HfTiNbSi6 (Imm2) by r2SCAN meta-GGA → DOS near EF (about ±0.2 eV) 0.494 states/eV per atom
MgCdS2 (Cm) by HSE06 hybrid DFT (remark: doubtful: it includes the strain energy of another functional's geometry) → formation energy -1.14 eV per atom
Mg2C3 (C2/m), point defect Al_Mg, substitution level 1/24 by optB88-vdW (remark: doubtful: it includes the strain energy of another functional's geometry) → substitution energy 1.72 eV
stannite Cu2CdSnSe4, point defect As_Cu, 25% As doping by PBEsol+D3(BJ) → computed energy separation between the highest filled and lowest empty states 0.029 eV
K2CuPbN6O12 (Fmmm), point defect Vac_O^0, 44 atoms/cell by DFT (PBEsol) → DOS near EF (about ±0.4 eV) 0.170 states/eV per atom, net μ_spin per cell 0.017 Bohr magnetons, highest spin moment of any atom 0.353 Bohr magnetons
Sn3Ge3Cl16 (P1) by r²SCAN+rVV10 → average bond length from Ge to its 3 closest atoms 2.289 angstrom
CoC4N2H4Cl2, point defect N_C^0 in a sheet, pure-element reservoirs, 26-atom supercell by DFT (PBEsol) (remark: doubtful) → formation enthalpy 0.87 eV
Zn2Pt19Ag15 (P1), dopants close together by PET-MAD-S 1.6 (machine-learned potential) → defect pairing energy (negative when pairing is favourable) -0.102 eV
SrPd4Si4, (100) thin film, ~8 Å thick, indexed on the ordered crystal's axes, outermost Pd replaced by Cu by r2SCAN meta-GGA → DOS near EF (about ±0.2 eV) 0.277 states/eV per atom
KLaFe2O6 (P4/mmm) by PBEsol+DMFT → highest long-lived on-site d-electron moment in the paramagnetic (PM) phase 3.705 Bohr magnetons, maximum equal-time d-shell moment 3.876 Bohr magnetons
Ga8PAs7 (P2), point defect Al_Ga (site 3 of 4), substitution level 1/16 by r2SCAN meta-GGA → substitution energy -0.35 eV
Mo2MnV2Co (C2/m) by PET-OMat-S (machine-learned potential) → formation energy -0.07 eV per atom
Ba2TaS2Se2 (100) surface (I4/mmm), 11.9 Å thick film by r²SCAN+SOC → DOS near EF (about ±0.2 eV) 0.393 states/eV per atom
NbTi2C3 (11-20) surface (P-3m1), 9.2 Å thick film by DFT-LDA → DOS near EF (about ±0.2 eV) 0.424 states/eV per atom
LaZr2NbO8 (I-4), point defect Li_i^0, 24 atoms/cell by TPSS → net μ_spin per cell 1 Bohr magnetons, highest spin moment of any atom 0.300 Bohr magnetons
Nb2Mo3S7Se3 (Cm), point defect Nb_Mo^0 (next to 3 S and 3 Se), 45 atoms/cell by r2SCAN meta-GGA (remark: doubtful: the average over energy may be far from the value at the Fermi level itself, and can even change the other way) → DOS near EF (about ±0.4 eV) 0.324 states/eV per atom